We ran HISS on N on O's site in amorphous In-Ga-Zn oxide (In:Ga:Zn = 2:3:1) (at an O site originally bonded to Ga at 1.86 Å, Zn at 2.05 Å, In at 2.10 Å, In at 2.30 Å) (remark: a learned potential made the glass; not checked against measurements, and a related check on crystals missed; one site in one model) and found that its (+1/−1) transition level below the conduction band is 1.17 eV and its (+1/−1) transition level above the valence band is 2.28 eV.